BaAg2GeS4 (space group No. 121) by a search for surface states (r2SCAN) (remark: may differ on a face or cut of like energy) → computed Eg(surface, semilocal) 1.05 eV